First-principles data

At the PBEsol ΔSCF on r2SCAN+rVV10 geometries level, a surface Zn atom (bonded to 2 F and 2 O, and to F of the adsorbate; 1.3 Å below the adsorbate-free surface's top heavy atom) beside reacted XeF2 (split into FXe (on O) and F (on Zn)) on fluorinated wurtzite ZnO(10-10) with 11.9 F per nm² (coverage = 0.75/nm2) (remark: its lab check passed, but had no case like this; the surface is metastable, as it has a lower form; its calibration, in a metal, may not carry over; other products may be lower) shows a Zn 2p3/2 binding energy (referenced to the vacuum level of the adsorbate-free surface, calibrated to one measured line) of 1028.25 eV.